DFT results

4H-SiC(000-1) with one H per top C atom, after an uptake of 4.1 H nm⁻², reaction 1/2 H2(g) → H(surface), cell area 0.98 nm² by RPBE//r2SCAN+rVV10 (remark: r2SCAN+rVV10 missed its lab check on metals; a rebuilt layer, which a real surface needn't reach; on the hexagonally stacked one of this polytype's two terraces) => average reaction energy from zero to this coverage 0.42 eV, mean reaction energy between 2.0 nm⁻² and this coverage 0.44 eV
initially clean Ge(100)-p(2×2) with buckled dimers after adsorption of 9.4 N atoms per nm², reaction 1/2 N2(g) → N(surface), cell area 1.28 nm² by r2SCAN+rVV10 (remark: this method missed its lab check on metals; a rebuilt layer, which a real surface needn't reach) => mean reaction energy between 6.2 nm⁻² and this coverage -0.07 eV
bare Rh(100) following fluorine adsorption, 10.5 × 10¹⁴ cm⁻² F added, reaction HF(g) → F(surface) + 1/2 H2(g), cell area 1.15 nm² by r2SCAN+rVV10 (remark: this method missed its lab check; its electronic state is in doubt) => average reaction energy from zero to this coverage -0.13 eV